DFT results

With LAK on r2SCAN geometries, we obtain for an O atom (bonded to 3 Ga; 2.72 Å from the defect) at an O vacancy holding one H (charge +1; as H on metal; the missing O was bonded to 1 In and 2 Ga; nearest metals Ga at 1.7 Å, In at 2.2 Å, Ga at 2.8 Å, Ga at 3.0 Å and Ga at 3.3 Å) in indium gallium oxide (amorphous, 1 In per 5 Ga) (remark: such values missed their lab check; a learned potential made the glass; includes a lasting rearrangement of the glass) a C_Q (e²qQ/h) of ¹⁷O of 5.16 MHz.

Calculations on an O atom (bonded to 1 Ga and 3 Zn; 3.96 Å from the defect) at interstitial H (charge -1; as a hydroxyl; nearest metals Zn at 2.2 Å, Zn at 2.4 Å, Zn at 2.4 Å, Zn at 2.5 Å and Zn at 2.6 Å) in gallium zinc oxide (amorphous, 1 Ga per 2 Zn) with HSE06 on r2SCAN geometries (remark: such values missed their lab check; a learned potential made the glass; metals trap two of the electrons, and in HSE06 such forms are almost never as stable as charge +1; includes a lasting rearrangement of the glass) yield a C_Q (e²qQ/h) of ¹⁷O of 2.37 MHz.

With r2SCAN+rVV10, we obtain for a shorted capacitor of wurtzite AlN (0001) between TiC(110) electrodes (8 cation planes thick, rock-salt TiC strained to fit the film, single domain, at the interface that the polarization points toward) (remark: not checked against measurements; an electrode reconstructed; an interface reacted) a number of contacts per unit area between film Al and electrode C atoms of 9.6 per nm², a min. contact length (film Al to electrode C) of 1.99 Å, a mean separation of film Al and electrode C atoms in contact across the interface of 2.15 Å, a number of contacts per unit area between film N and electrode Ti atoms of 1.2 per nm², a min. contact length (film N to electrode Ti) of 2.58 Å and a mean separation of film N and electrode Ti atoms in contact across the interface of 2.58 Å.

Calculations on one triplet O2 molecule in amorphous-phase Ta2O5 (at one cell's bottleneck, in a ring of 6 Ta and 6 O atoms, centred 1.22 Å from the nearest atom of the undisturbed glass, closest contact O to O 2.34 Å) with r2SCAN+rVV10 (remark: not checked against measurements; a learned potential made the glass; bonds of the glass change; the search can miss sites where the gas takes an electron or reacts) yield an energy barrier for permeation from the gas phase to the highest saddle point on the most favourable path through the glass of 2.45 eV, an overall diffusion barrier along the optimal minimum-energy path (MEP) through the glass, referenced to the lowest-energy site of 2.82 eV and a zero-point vibrational energy correction to the permeation barrier height of 0.06 eV.

With HSE06-D3(BJ)//r2SCAN+rVV10, we obtain for the reaction O-WF5* + H2Se → O-WF4(SeH)* + HF (co-reactant's ligand exchange; following O-H* + WF6 → O-WF5* + HF; the grafted W is bonded to one O of the surface) on (101) face of α-cristobalite (SiO2) bearing 4.9 single silanols (≡Si–OH) per square nanometre (1.63 nm² supercell) (remark: not checked against measurements) a reactant adsorption energy (negative if bound) of -0.46 eV, an E_rxn (non-interacting reactants to non-interacting products) of 0.48 eV, a reaction energy from separated reactants to separated products at the most favorable site found of 0.31 eV, a net energy change for adsorption plus surface reaction, starting from separated reactants and excluding product desorption of 0.02 eV and a desorption energy of the gaseous byproduct of 0.46 eV.

With r2SCAN on HSE06 geometries, we obtain for a complex of N at the O position and N at the O position in o-HfO2 [No. 29] (charge +3, spin 1/2, on the O site with 3 Hf at a mean 2.10 Å and the O site with 4 Hf at a mean 2.18 Å, about C1 symmetry, nucleus: O with 3 Hf at 2.02 to 2.10 Å, 2.87 Å from the atom with the most spin) (remark: the electron may be partly the host's own; in a test radical the isotropic part was over 25% off the all-electron value) a ¹⁷O Fermi contact term of -7.63 MHz and an axial component of the ¹⁷O hyperfine tensor, (A∥ − A_iso)/2 of -2.71 MHz.

With rev-vdW-DF2//r2SCAN+rVV10, we obtain for the removal of one surface atom as GeCl(g) on Ge(111) surface with each top-layer Ge bonded to one Cl, after 1.6 O/nm² are adsorbed (1.25 nm² surface cell) (remark: not checked against measurements; a rebuilt layer, which a real surface needn't reach; an upper bound) an energy cost of removal at the easiest site found, with any ligands abstracted from the surface of 3.12 eV.

With HSE06 on r2SCAN geometries, we obtain for an In atom (with a share of the trapped electrons; neighbours O at 2.15, 2.18, 2.22 and 2.24 Å; nearest metal Zn at 2.84 Å; 1.71 Å from the defect) at an O vacancy (charge 0; the missing O was bonded to 1 In, 1 Ga and 2 Zn; nearest metals Zn at 1.7 Å, In at 1.7 Å, Zn at 1.8 Å, Ga at 2.4 Å and Ga at 3.6 Å) in amorphous In-Ga-Zn oxide (In:Ga:Zn = 1:4:1) (remark: such values missed their lab check, which had only other elements; a learned potential made the glass) a ¹¹⁵In quadrupolar coupling constant C_Q of 160 MHz and an EFG asymmetry parameter η of 0.49.

With r²SCAN, we obtain for La interstitial in a-MgSiO3 (defect charge +3, ensemble average over cells) (remark: not checked against measurements; a learned potential made the glass; a lower path may be missing) a migration energy barrier to a distance of 10 Å, referenced to the lowest site of 3.84 eV.

With PBEsol ΔSCF on r2SCAN+rVV10 geometries, we obtain for an Al atom (in C2H5Al; bonded to 2 C, and to 2 Ta of the surface) of reacted AlMe3 (split into C2H5Al (on Ta), H (on Ta) and CH3 (on Ta)) on bare Ta(110) slab (areal coverage of 0.81 per square nanometer) (remark: its lab check passed, but had no case like this; its calibration, in a metal, may not carry over; other products may be lower) an Al 2p3/2 binding energy (referenced to the Fermi level, calibrated to one measured line) of 72.42 eV.

Calculations on the band of the Hf-Cl stretch of Cl bonded to Hf (2 modes per cell) at the reacting site after the step HfCl4 → HfCl3* + Cl* on bare platinum (111) substrate (cell area 1.1 nm²) with PBEsol (remark: not checked against measurements; the product may have lower forms) yield an IR band intensity per simulation cell (electric field along the surface normal) of 21 km/mol.

With r²SCAN, we obtain for a free-standing 0.57 nm thick (001) film of TaP [I41md] (4 atomic layers, unlike faces with the top one Ta-terminated, with 9 H atoms/nm² adsorbed in an ordered layer on the top face) (remark: this method missed its lab check on elements' work functions; the relaxation wasn't fully converged; magnetic here, unlike the bulk, perhaps spuriously) an average work function of the top and bottom surfaces of 5.34 eV.

With HSE06 ΔSCF on r2SCAN+rVV10 geometries, we obtain for a surface Mg atom (bonded to 5 O; 2.2 Å below the adsorbate-free surface's top heavy atom) beside intact adsorbed TaCl5 on bare, unpassivated (100) MgO (areal coverage of 0.71 per square nanometer) (remark: its lab check passed, but had no case like this; its calibration, in a metal, may not carry over; a bond of the surface opens) a Mg 2p3/2 BE (vs. E_vac of the adsorbate-free surface, one-point calibration to experiment) of 53.59 eV.

Calculations on the Pd adatom on Si-terminated MnP-type PdSi(001) (ideal cut, lowest-energy termination) with PBEsol + transition-state theory with r2SCAN vibrations (remark: the same calculation in r2SCAN missed its lab check on pure metals' adatoms; its lowest form is 2 × Si vacancy plus 2 × Si adatom plus Pd adatom; a lower path may exist; a lower form of the defect may exist; may depend on the cell's size; this ideal face wouldn't be stable in equilibrium) yield a log10 D_defect (cm²/s) at 300 °C, ⊥ [010] of -17.4.

Calculations on an In atom (neighbours O at 2.02, 2.04, 2.07, 2.18 and 2.40 Å; nearest metal Ga at 2.90 Å; 2.54 Å from the defect) at an O vacancy (charge +2; the missing O was bonded to 1 In and 2 Ga; nearest metals Ga at 2.4 Å, In at 2.5 Å, Ga at 3.4 Å, In at 3.4 Å and Ga at 3.4 Å) in amorphous In-Ga-Zn oxide (In:Ga:Zn = 2:3:1) with HSE06 on r2SCAN geometries (remark: such values missed their lab check, which had only other elements; a learned potential made the glass; includes a lasting rearrangement of the glass) yield a ¹¹⁵In quadrupolar coupling constant C_Q of 326 MHz and an EFG asymmetry parameter η of 0.51.

Calculations on WC [No. 187] (isostructural with WC, tensile axis [0001], superposed isotropic pressure held at 8 GPa, remaining stresses relaxed, stress and strain with respect to the hydrostatically compressed crystal) with PBEsol (remark: past the first instability in r2SCAN) yield a σ_true (tension, ε = 30%) of 116.7 GPa, a σ_true (tension, ε = 32.5%) of 115.6 GPa and a σ_true (tension, ε = 35%) of 113.5 GPa.